DFT results

crystal; symmetry; case; method; remark; result
C4H8BNaO4; C2/c; electrons; r2SCAN with spin–orbit coupling; -; "absolute Seebeck coefficient S(T = 600 K) at doping level N = 1e+18 cm⁻³ -654 μV K⁻¹; absolute Seebeck coefficient S(T = 600 K) at doping level N = 1e+19 cm⁻³ -456 μV K⁻¹; absolute Seebeck coefficient S(T = 600 K) at doping level N = 1e+20 cm⁻³ -261 μV K⁻¹; absolute Seebeck coefficient S(T = 600 K) at doping level N = 1e+21 cm⁻³ -87 μV K⁻¹"
Mg4Se3S; R3m, #160; mobile holes (h⁺); r2SCAN with spin–orbit coupling; -; "absolute Seebeck coefficient S(T = 600 K) at doping level N = 1e+18 cm⁻³ 648 μV K⁻¹; absolute Seebeck coefficient S(T = 600 K) at doping level N = 1e+19 cm⁻³ 451 μV K⁻¹; absolute Seebeck coefficient S(T = 600 K) at doping level N = 1e+20 cm⁻³ 266 μV K⁻¹; absolute Seebeck coefficient S(T = 600 K) at doping level N = 1e+21 cm⁻³ 135 μV K⁻¹"
KBrF6; R-3m, #166; conduction electrons; r2SCAN with spin–orbit coupling; The electrons are so heavy that they may hop rather than move in bands, which the calculation assumes; "absolute Seebeck coefficient S(T = 600 K) at doping level N = 1e+18 cm⁻³ -820 μV K⁻¹; absolute Seebeck coefficient S(T = 600 K) at doping level N = 1e+19 cm⁻³ -622 μV K⁻¹; absolute Seebeck coefficient S(T = 600 K) at doping level N = 1e+20 cm⁻³ -423 μV K⁻¹; absolute Seebeck coefficient S(T = 600 K) at doping level N = 1e+21 cm⁻³ -224 μV K⁻¹"
Cd4MgTe5; I-4m2, #119; conduction electrons; HSE06 with spin–orbit coupling; -; "absolute Seebeck coefficient S(T = 600 K) at doping level N = 1e+18 cm⁻³ -315 μV K⁻¹; absolute Seebeck coefficient S(T = 600 K) at doping level N = 1e+19 cm⁻³ -140 μV K⁻¹; absolute Seebeck coefficient S(T = 600 K) at doping level N = 1e+20 cm⁻³ -41 μV K⁻¹"
Ca2Mg5Si8O22F2; C2/m; holes; HSE06 with spin–orbit coupling; -; "absolute Seebeck coefficient S(T = 600 K) at doping level N = 1e+18 cm⁻³ 739 μV K⁻¹; absolute Seebeck coefficient S(T = 600 K) at doping level N = 1e+19 cm⁻³ 541 μV K⁻¹; absolute Seebeck coefficient S(T = 600 K) at doping level N = 1e+20 cm⁻³ 342 μV K⁻¹; absolute Seebeck coefficient S(T = 600 K) at doping level N = 1e+21 cm⁻³ 143 μV K⁻¹"
Zn2BaO3; Immm, #71; mobile holes (h⁺); r2SCAN with spin–orbit coupling; -; "absolute Seebeck coefficient S(T = 600 K) at doping level N = 1e+18 cm⁻³ 701 μV K⁻¹; absolute Seebeck coefficient S(T = 600 K) at doping level N = 1e+19 cm⁻³ 503 μV K⁻¹; absolute Seebeck coefficient S(T = 600 K) at doping level N = 1e+20 cm⁻³ 306 μV K⁻¹; absolute Seebeck coefficient S(T = 600 K) at doping level N = 1e+21 cm⁻³ 119 μV K⁻¹"
LaSeF; P-6m2, #187; mobile holes (h⁺); r2SCAN with spin–orbit coupling; -; "absolute Seebeck coefficient S(T = 600 K) at doping level N = 1e+18 cm⁻³ 612 μV K⁻¹; absolute Seebeck coefficient S(T = 600 K) at doping level N = 1e+19 cm⁻³ 416 μV K⁻¹; absolute Seebeck coefficient S(T = 600 K) at doping level N = 1e+20 cm⁻³ 234 μV K⁻¹; absolute Seebeck coefficient S(T = 600 K) at doping level N = 1e+21 cm⁻³ 94 μV K⁻¹"
TiBa2S4; P21/m, #11; conduction electrons; r2SCAN with spin–orbit coupling; -; "absolute Seebeck coefficient S(T = 600 K) at doping level N = 1e+18 cm⁻³ -689 μV K⁻¹; absolute Seebeck coefficient S(T = 600 K) at doping level N = 1e+19 cm⁻³ -491 μV K⁻¹; absolute Seebeck coefficient S(T = 600 K) at doping level N = 1e+20 cm⁻³ -293 μV K⁻¹; absolute Seebeck coefficient S(T = 600 K) at doping level N = 1e+21 cm⁻³ -108 μV K⁻¹"
SnCoCuS4; Imma, #74; conduction electrons; r2SCAN with spin–orbit coupling; The undoped crystal's own electrons and holes change the coefficient by 10 μV/K or more up to 10¹⁹ per cm³ at 600 K and up to 10²⁰ at 900 K, and the second set's often at heavier doping and lower temperature too. Those values hang on the gap, and on giving electrons and holes the same relaxation time. r2SCAN usually makes a gap too narrow; "absolute Seebeck coefficient S(T = 600 K) at doping level N = 1e+18 cm⁻³ -380 μV K⁻¹; absolute Seebeck coefficient S(T = 600 K) at doping level N = 1e+19 cm⁻³ -468 μV K⁻¹; absolute Seebeck coefficient S(T = 600 K) at doping level N = 1e+20 cm⁻³ -287 μV K⁻¹; absolute Seebeck coefficient S(T = 600 K) at doping level N = 1e+21 cm⁻³ -122 μV K⁻¹"
VO5P; P4/n, #85; mobile holes (h⁺); HSE06 with spin–orbit coupling; The holes are so heavy that they may hop rather than move in bands, which the calculation assumes; "absolute Seebeck coefficient S(T = 600 K) at doping level N = 1e+18 cm⁻³ 889 μV K⁻¹; absolute Seebeck coefficient S(T = 600 K) at doping level N = 1e+19 cm⁻³ 691 μV K⁻¹; absolute Seebeck coefficient S(T = 600 K) at doping level N = 1e+20 cm⁻³ 492 μV K⁻¹; absolute Seebeck coefficient S(T = 600 K) at doping level N = 1e+21 cm⁻³ 293 μV K⁻¹"
Sn4GeTe5; I4, #79; mobile holes (h⁺); r2SCAN with spin–orbit coupling; The undoped crystal's own electrons and holes change the coefficient by 10 μV/K or more up to 10¹⁹ per cm³ at 600 K and up to 10²⁰ at 900 K, and the second set's often at heavier doping and lower temperature too. Those values hang on the gap, and on giving electrons and holes the same relaxation time. r2SCAN usually makes a gap too narrow. HSE06 gives these bands a gap of 0.35 eV; "absolute Seebeck coefficient S(T = 600 K) at doping level N = 1e+18 cm⁻³ 140 μV K⁻¹; absolute Seebeck coefficient S(T = 600 K) at doping level N = 1e+19 cm⁻³ 296 μV K⁻¹; absolute Seebeck coefficient S(T = 600 K) at doping level N = 1e+20 cm⁻³ 176 μV K⁻¹; absolute Seebeck coefficient S(T = 600 K) at doping level N = 1e+21 cm⁻³ 62 μV K⁻¹"
K4I2O9; P63/mmc, #194; mobile holes (h⁺); HSE06 with spin–orbit coupling; The holes are so heavy that they may hop rather than move in bands, which the calculation assumes; "absolute Seebeck coefficient S(T = 600 K) at doping level N = 1e+18 cm⁻³ 734 μV K⁻¹; absolute Seebeck coefficient S(T = 600 K) at doping level N = 1e+19 cm⁻³ 536 μV K⁻¹; absolute Seebeck coefficient S(T = 600 K) at doping level N = 1e+20 cm⁻³ 337 μV K⁻¹; absolute Seebeck coefficient S(T = 600 K) at doping level N = 1e+21 cm⁻³ 136 μV K⁻¹"
BiGaNi2Hf2; I-42d, #122; mobile holes (h⁺); r2SCAN with spin–orbit coupling; The undoped crystal's own electrons and holes change the coefficient by 10 μV/K or more up to 10¹⁹ per cm³ at 600 K and up to 10²⁰ at 900 K, and the second set's often at heavier doping and lower temperature too. Those values, of which some even have their sign reversed, hang on the gap, and on giving electrons and holes the same relaxation time. HSE06 gives these bands a gap of 0.42 eV; "absolute Seebeck coefficient S(T = 600 K) at doping level N = 1e+18 cm⁻³ 30 μV K⁻¹; absolute Seebeck coefficient S(T = 600 K) at doping level N = 1e+19 cm⁻³ 434 μV K⁻¹; absolute Seebeck coefficient S(T = 600 K) at doping level N = 1e+20 cm⁻³ 298 μV K⁻¹; absolute Seebeck coefficient S(T = 600 K) at doping level N = 1e+21 cm⁻³ 120 μV K⁻¹"
SnCuSbSe3; P21/m, #11; conduction electrons; r2SCAN with spin–orbit coupling; The undoped crystal's own electrons and holes change the coefficient by 10 μV/K or more up to 10¹⁹ per cm³ at 600 K and up to 10²⁰ at 900 K, and the second set's often at heavier doping and lower temperature too. Those values hang on the gap, and on giving electrons and holes the same relaxation time. r2SCAN usually makes a gap too narrow. HSE06 gives these bands a gap of 0.66 eV; "absolute Seebeck coefficient S(T = 600 K) at doping level N = 1e+18 cm⁻³ -122 μV K⁻¹; absolute Seebeck coefficient S(T = 600 K) at doping level N = 1e+19 cm⁻³ -402 μV K⁻¹; absolute Seebeck coefficient S(T = 600 K) at doping level N = 1e+20 cm⁻³ -252 μV K⁻¹; absolute Seebeck coefficient S(T = 600 K) at doping level N = 1e+21 cm⁻³ -89 μV K⁻¹"
PbS2; Pa-3, #205; mobile holes (h⁺); r2SCAN with spin–orbit coupling; The undoped crystal's own electrons and holes change the coefficient by 10 μV/K or more up to 10¹⁹ per cm³ at 900 K, and the second set's often at heavier doping and lower temperature too. Those values hang on the gap, and on giving electrons and holes the same relaxation time. r2SCAN usually makes a gap too narrow. HSE06 gives these bands a gap of 1.00 eV; "absolute Seebeck coefficient S(T = 600 K) at doping level N = 1e+18 cm⁻³ 509 μV K⁻¹; absolute Seebeck coefficient S(T = 600 K) at doping level N = 1e+19 cm⁻³ 319 μV K⁻¹; absolute Seebeck coefficient S(T = 600 K) at doping level N = 1e+20 cm⁻³ 146 μV K⁻¹; absolute Seebeck coefficient S(T = 600 K) at doping level N = 1e+21 cm⁻³ 48 μV K⁻¹"
PtMgLa2O6; R-3, #148; mobile holes (h⁺); HSE06 with spin–orbit coupling; -; "absolute Seebeck coefficient S(T = 600 K) at doping level N = 1e+18 cm⁻³ 782 μV K⁻¹; absolute Seebeck coefficient S(T = 600 K) at doping level N = 1e+19 cm⁻³ 583 μV K⁻¹; absolute Seebeck coefficient S(T = 600 K) at doping level N = 1e+20 cm⁻³ 385 μV K⁻¹; absolute Seebeck coefficient S(T = 600 K) at doping level N = 1e+21 cm⁻³ 189 μV K⁻¹"